{"compound": "Ca6La5InGa18O6S36", "space_group": "No. 1", "method": "HSEsol", "total magnetic moment per atom [μ_B/atom]": 0.00}
{"compound": "CrSn2O4(PO4)2", "space_group": "No. 14", "method": "r²SCAN+rVV10", "bulk elastic modulus [GPa]": 55}
{"compound": "AgAuInGaO4", "space_group": "P21/m", "method": "DFT-r2SCAN", "high-frequency dielectric constant ε_∞ (r2SCAN)": 5.84}
{"compound": "Sc3Zr8WN12", "space_group": "No. 12", "method": "DFT-r2SCAN", "total magnetic moment per atom [μ_B/atom]": 0.00}
{"compound": "K8Tl3MgTaO3F12", "space_group": "I4mm", "method": "DFT-HSE06", "calculated electronic band gap [eV]": 3.87}
{"compound": "HgMo2Se4", "space_group": "No. 164", "system": "H interstitial defect", "method": "r²SCAN+rVV10, against HSE06's band edges", "defect donor level below the conduction band edge [eV]": 0.13, "acceptor ionization energy [eV]": 0.66, "ionization energy of the deepest defect level, measured from the nearer band edge [eV]": 0.13, "defect formation energy of interstitial hydrogen in the +1 charge state for E_F at the top of the valence band [eV]": 1.29}
{"compound": "(0001)-oriented lanthanum monoxide surface", "space_group": "No. 164", "method": "r²SCAN+rVV10", "surface energy [J m-2]": 0.84}
{"compound": "Ti2Nb2W2HgBi", "space_group": "No. 63", "method": "DFT-r2SCAN", "total magnetic moment per atom [μ_B/atom]": 0.00}
{"compound": "(100)-oriented Li2PdAl surface", "space_group": "No. 131", "method": "DFT-r2SCAN", "surface energy [J m-2]": 0.97}
{"compound": "(131)-oriented MnTi2O6 surface", "space_group": "No. 70", "system": "on: cation", "method": "r²SCAN+U", "remark": "with the H2O split", "adsorption energy of H2O at a cation site [eV]": -1.10, "adsorption energy difference (H2O minus NH3) at a metal or metalloid cation site [eV]": 0.40}
{"compound": "Ca4RuO6", "space_group": "R-3c", "method": "DFT-HSE06", "calculated E_g^dir [eV]": 1.94, "bandgap calculated with spin–orbit coupling (SOC) [eV]": 1.86}
{"compound": "Sr7PbO8", "space_group": "No. 225", "method": "DFT-HSE06", "V/N [Å3/atom]": 17.2}